Simulation summary

| Compound | Space group | Case | Functional | Remark | Result |
|---|---|---|---|---|---|
| monoclinic In5Ga3P4As4 | Cm, #8 | Ru atom occupying a Ga lattice site (site 2 of 3), 1 of 6 replaced | r2SCAN+rVV10 | doubtful | net μ_spin per cell 1 μ_B; largest local spin magnetic moment μ_spin 0.520 μ_B |
| orthorhombic Cu2MnSiS4 | Pmn2_1, #31 | neutral vacancy on the Mn sublattice, supercell size: 32 atoms | DFT (r2SCAN) | - | net μ_spin per cell 13 μ_B; largest local spin magnetic moment μ_spin 4.306 μ_B |
| monoclinic Na2BiSbO4 | C2, #5 | N atom occupying an O lattice site (3-fold site), 1 of 16 replaced | DFT (r2SCAN) | - | net μ_spin per cell 1 μ_B; largest local spin magnetic moment μ_spin 0.313 μ_B |
| hexagonal Ba3Sb2P | P-62m, #189 | neutral vacancy on the P sublattice, supercell size: 36 atoms | hybrid DFT (HSE06) | doubtful | net μ_spin per cell 1 μ_B |
| tetragonal NaGaGeS4 | I-4, #82 | Fe atom occupying a Ge lattice site, 1 of 4 replaced | TASK | - | net μ_spin per cell 4 μ_B; largest local spin magnetic moment μ_spin 3.376 μ_B |
| MnTiVSe4 | P1 | Cd substituting for Ti, 1 in 4 | r2SCAN+rVV10 | - | net μ_spin per cell 0.000 μ_B; largest local spin magnetic moment μ_spin 4.475 μ_B |
| MoPO4 | Cmcm | V substituting for Mo, 1 in 8 | DFT-PBEsol | not the ground state | net μ_spin per cell 22.97 μ_B; largest local spin magnetic moment μ_spin 1.881 μ_B |
| ScZn2BiO6 | R3 | Au substituting for Zn (site 2 of 2), 1 in 8 | SCAN+rVV10 | - | net μ_spin per cell 1 μ_B; largest local spin magnetic moment μ_spin 0.510 μ_B |
| orthorhombic RbKAuP | Ama2, #40 | Si atom occupying a P lattice site, 1 of 8 replaced | r2SCAN+rVV10 | - | net μ_spin per cell 1 μ_B; largest local spin magnetic moment μ_spin 0.163 μ_B |
| B8N3P4As | Pmm2 | Zn substituting for B (site 1 of 6), 6.25% Zn | DFT (r2SCAN) | doubtful | net μ_spin per cell 0.333 μ_B; largest local spin magnetic moment μ_spin 0.035 μ_B |
| tetragonal Cs2MnF5 | P4/mmm, #123 | Zn atom occupying a Mn lattice site, 1 of 4 replaced | DFT (r2SCAN) | not the ground state | net μ_spin per cell 11 μ_B; largest local spin magnetic moment μ_spin 3.292 μ_B |
| kesterite copper zinc germanium sulfide | - | Ta atom occupying a Ge lattice site, 1 of 4 replaced | TASK | - | net μ_spin per cell 1 μ_B; largest local spin magnetic moment μ_spin 0.744 μ_B |